Computed values

With r2SCAN+rVV10, we obtain for 3-hexyne adsorbed on TiN(111), with a full layer of O in the places of the next N (coverage 0.68 per nm², intact) (remark: not checked against measurements; an idealized termination; a bond of the surface opens) an E_ads (negative for stable adsorption) of -0.77 eV.

With LDA, we obtain for perovskite-type SrTiO3 in which cerium replaces 1 of the titanium atoms in 8 formula units (stress-free, space group R3, pseudocubic axes a ≤ b ≤ c) (remark: the same calculation in PBEsol on the r2SCAN+rVV10 structure missed its lab check) an ion-clamped dielectric constant in the a direction of 5.74, an ε∞ along b of 5.74 and a high-frequency relative permittivity parallel to the c axis of 5.74.